1. ordered W₀.₆₂₅Mo₀.₃₇₅(101̄0) in R32, rhombohedral, 10.2 Å film: HISS (remark: doubtful: it includes the strain energy of another functional's geometry) surface energy σ 4.07 J m⁻²
2. NaLuSe₂(101̄0) in R3̄m, rhombohedral, 10.4 Å film: AM05 (remark: doubtful: it includes the strain energy of another functional's geometry) surface energy σ 1.24 J m⁻²
3. Au2Sn3 in R-3c, (10-10) surface, 8.4 Å film: PET-OMat-S (machine-learned potential) surface energy σ 0.37 J m⁻²
4. Pb₃S₂Se(010) in C2/c, monoclinic, 12.7 Å film: GAM (remark: doubtful: it includes the strain energy of another functional's geometry) surface energy σ 0.17 J m⁻²
5. Ba₂ZnSn(110) in Fm3̄m, cubic, 5.8 Å film: GGA-PBEsol surface energy σ 0.49 J m⁻²
6. Mg₂YAu(001) in Cmcm, orthorhombic, 12.0 Å film: GGA-PBEsol surface energy σ 1.04 J m⁻²
7. InSnI₃(0001) in R3̄, rhombohedral, 7.8 Å film: GGA-PBEsol surface energy σ 0.10 J m⁻²
8. MoCo₈(100) in I4/mmm, tetragonal, 14.9 Å film: EAM (force field) surface energy σ 2.11 J m⁻²
9. AuCu₅(101̄0) in P6̄2m, hexagonal, 3.9 Å film: HSE (remark: doubtful: it includes the strain energy of another functional's geometry) surface energy σ 1.34 J m⁻²
10. CsRbCd2P2 in P-3m1, (11-20) surface, 4.4 Å film: PET-MAD-S 1.6 (machine-learned potential) surface energy σ 0.38 J m⁻²
11. Co₄PtNi(110) in Pmm2, orthorhombic, 4.1 Å film: HSE (remark: doubtful: it includes the strain energy of another functional's geometry) surface energy σ 1.62 J m⁻²
12. Co₂Ni₂InSb(112̄0) in P6̄m2, hexagonal, 8.5 Å film: r²SCAN (remark: not the ground state; doubtful) surface energy σ 1.11 J m⁻²
13. LaNi4Ge2 in I4/mcm, (101) surface, 10.5 Å film: GGA-PBEsol surface energy σ 1.63 J m⁻²
14. Zr₂PtPdGa₂(112̄0) in P6̄m2, hexagonal, 6.7 Å film: r²SCAN surface energy σ 1.91 J m⁻²
15. Ca₂Ag(100) in I4/mcm, tetragonal, 14.8 Å film: HSEsol+SOC (remark: doubtful: it includes the strain energy of another functional's geometry) surface energy σ 0.70 J m⁻²
16. Ni2ZrGe2 in I4/mmm, (100) surface, 5.7 Å film: HSE12s (remark: doubtful: it includes the strain energy of another functional's geometry) surface energy σ 2.08 J m⁻²
17. BaCaPt in P4/nmm, (001) surface, 16.1 Å film: GGA-PBEsol surface energy σ 0.37 J m⁻²
18. Au₄Al(001) in P2₁3, cubic, 6.9 Å film: GGA-PBEsol surface energy σ 1.18 J m⁻²
19. Mg₃Y₃Pd₂Au(101̄0) in P6̄2m, hexagonal, 6.4 Å film: r²SCAN surface energy σ 1.23 J m⁻²
20. Ba₆Mg₂In(001) in Fmmm, orthorhombic, 9.1 Å film: GGA-PBEsol surface energy σ 0.40 J m⁻²
21. Nb8In in I4/mmm, (110) surface, 20.8 Å film: optB88-vdW (remark: doubtful: it includes the strain energy of another functional's geometry) surface energy σ 2.59 J m⁻²
22. Sc₃PdGe₃(100) in C2/m, monoclinic, 9.5 Å film: GGA-PBEsol surface energy σ 1.61 J m⁻²
23. orthorhombic BeSiN₂(010), 5.7 Å film: GGA-PBEsol surface energy σ 2.52 J m⁻²
24. W5Mo in P4/mmm, (101) surface, 12.0 Å film: r²SCAN surface energy σ 3.97 J m⁻²
25. stannite CuZn2InS4 in I-42m, (100) surface, 8.1 Å film: GGA-PBEsol surface energy σ 1.00 J m⁻²
26. PdNiIn2Bi in P3m1, (11-20) surface, 6.7 Å film: MACE-MPA-0 (machine-learned potential) surface energy σ 0.59 J m⁻²
27. Sc₂Rh₆B(111) in Fm3̄m, cubic, 9.1 Å film: HSE (remark: doubtful: it includes the strain energy of another functional's geometry) surface energy σ 2.23 J m⁻²
28. ordered Hf₀.₅Zr₀.₅O₂(010) in Pc, monoclinic, 5.0 Å film: MACE-MPA-0 (machine-learned potential) surface energy σ 1.30 J m⁻²
29. ordered YSc₀.₅Ga₀.₅N₂(010) in C2/m, monoclinic, 4.9 Å film: r²SCAN surface energy σ 2.65 J m⁻²
30. YNiCu(110) in Pmma, orthorhombic, 9.4 Å film: optPBE-vdW (remark: doubtful: it includes the strain energy of another functional's geometry) surface energy σ 1.36 J m⁻²
31. Rb₂NaRhCl₆(101̄0) in P3̄m1, trigonal, 12.0 Å film: mBEEF (remark: doubtful: it includes the strain energy of another functional's geometry) surface energy σ 0.14 J m⁻²
32. Pt₂Sn(100) in I4/mmm, tetragonal, 5.9 Å film: GGA-PBEsol surface energy σ 1.57 J m⁻²